Computed values

When BaOSSn in Pbcm is calculated with r2SCAN+rVV10, the V_zz(Ba) is 14.8 ×10²¹ V/m², the quadrupole asymmetry parameter for barium is 0.61, the size of the Ba NMR quadrupolar coupling C_Q is 84.5 MHz, the highest NQR transition frequency for Ba is 44.8 MHz, the V_zz(Sn) is -23.2 ×10²¹ V/m² and the quadrupole asymmetry parameter for tin is 0.16.
We ran r2SCAN+U on Ba2CoF6 in Cmce and found that its V_zz(Ba) is 11.0 ×10²¹ V/m², its quadrupole asymmetry parameter for barium is 0.09, its size of the Ba NMR quadrupolar coupling C_Q is 62.8 MHz, its highest NQR transition frequency for Ba is 31.4 MHz, its V_zz(Co) is 9.30 ×10²¹ V/m² and its quadrupole asymmetry parameter for cobalt is 0.89.
We ran DFT (r2SCAN) on NbSb (niobium antimonide) in P213 and found that its V_zz(Nb) is 1.67 ×10²¹ V/m², its quadrupole asymmetry parameter for niobium is 0.00, its size of the Nb NMR quadrupolar coupling C_Q is 12.9 MHz, its highest NQR transition frequency for Nb is 2.15 MHz, its V_zz(Sb) is -8.71 ×10²¹ V/m² and its quadrupole asymmetry parameter for antimony is 0.00.
When LaYRhCu intermetallic in Amm2 is calculated with DFT (r2SCAN), the V_zz(La) is 0.94 ×10²¹ V/m², the quadrupole asymmetry parameter for lanthanum is 0.48, the size of the La NMR quadrupolar coupling C_Q is 4.70 MHz, the highest NQR transition frequency for La is 0.984 MHz, the V_zz(Y) is 0.57 ×10²¹ V/m² and the quadrupole asymmetry parameter for yttrium is 0.77.